Computed values

Formula, Functional, Shortest W(adsorbate)–W(surface) bond length [angstrom], Nearest surface W distance from adsorbate C [angstrom], Nearest surface W distance from adsorbate H [angstrom], Largest C-H bond length inside the adsorbate [angstrom], d(W–C) in the adsorbate [angstrom], C-C bond length of the adsorbed species [angstrom]
W(C2H4) adsorbed on W(110), rev-vdW-DF2, 2.46, 2.25, 2.10, 1.15, 2.35, 1.51